Simulation summary

diamond cubic Si, substitutional Ir (Ir_{Si}), energetically preferred configuration in each charge state
functional: HSE06
diagonal component of the isotropic elastic dipole tensor, P11 = P22 = P33 (charge state +1, EF at VBM, positive for lattice expansion): -1.6 eV